- the reaction CH3* + O* → CH2* + OH* on Ir(100): rev-vdW-DF2 (remark: this method missed its lab check; a lower minimum lies just before the saddle) activation barrier from the separately adsorbed reactants 0.77 eV